Computed values

PET-OMat-S (machine-learned potential) gives ZrNi4Ga (F-43m, no. 216) a bulk elastic modulus of 162 GPa.
SevenNet-0 (machine-learned potential) gives Ta2Ni4Al5Ge (I4/mmm) a bulk elastic modulus of 193 GPa.